Task: estimate the PW91+SOC result for the (110) facet of bcc Au (11.5 Å thick layer).
Answer: density of states within about 0.2 eV of the Fermi energy 0.315 states/eV per atom

Q: What does DFT-PBEsol give for the (10-10) facet of rhombohedral AuPt (#166) (5.7 Å thick layer)?
A: The density of states within about 0.2 eV of the Fermi energy is 1.032 states/eV per atom.

Q: What does LDA+SOC give for a 2D sheet of 1T-TaS2 (thickness of 2 layers)?
A: The density of states within about 0.2 eV of the Fermi energy is 0.510 states/eV per atom.

Q: What does DFT-PBE give for the (110) facet of cubic NiPtSi (#216) (3.9 Å thick layer)?
A: The density of states within about 0.2 eV of the Fermi energy is 0.574 states/eV per atom.

Q: What does WC give for the (010) facet of orthorhombic ordered RuP0.5As0.5 (#31) (5.6 Å thick layer)?
A: The density of states within about 0.2 eV of the Fermi energy is 1.107 states/eV per atom.

Task: estimate the rev-vdW-DF2 result for the (11-20) facet of rhombohedral CoPtO2 (#166) (4.3 Å thick layer).
Answer: density of states within about 0.2 eV of the Fermi energy 0.880 states/eV per atom

Q: What does DFT-PBEsol give for a sheet of FeI2 (P-3m1) (3 layers)?
A: The density of states within about 0.2 eV of the Fermi energy is 1.450 states/eV per atom, the spin polarisation of the electronic states near the Fermi level is -100 % and the max. atomic spin moment m_s is 3.279 μB.

Task: estimate the DFT-PBEsol result for monoclinic VHfS4 (#10).
Answer: density of states within about 0.2 eV of the Fermi energy 0.462 states/eV per atom, spin polarisation of the electronic states near the Fermi level 84.28 % and max. atomic spin moment m_s 1.270 μB

Task: estimate the DFT-PBE result for the (11-20) facet of rhombohedral GaInLi3 (#160) (6.9 Å thick layer) (remark: doubtful).
Answer: density of states within about 0.2 eV of the Fermi energy 0.463 states/eV per atom

Task: estimate the DFT-r2SCAN result for the (10-10) facet of anti-CdI2-type Ti2O (#164) (12.9 Å thick layer).
Answer: density of states within about 0.2 eV of the Fermi energy 0.989 states/eV per atom

Q: What does DFT-r2SCAN give for the (11-20) surface of Mo3CrN4 (P-6m2) (5.6 Å film) (remark: doubtful)?
A: The density of states within about 0.2 eV of the Fermi energy is 0.543 states/eV per atom.

Q: What does optB88-vdW give for the (100) surface of Nb2C (Pnma) (10.9 Å film)?
A: The density of states within about 0.2 eV of the Fermi energy is 0.737 states/eV per atom.